Simulation summary

Zr3S5Se (Cm), on the lattice of Sn3S5Se; rev-vdW-DF2; computed direct gap E_g,dir 0.888 eV
TaNbAu10 (C2/m); r2SCAN+D3(BJ)-ATM; mean atomic volume 17.5 Å³ per atom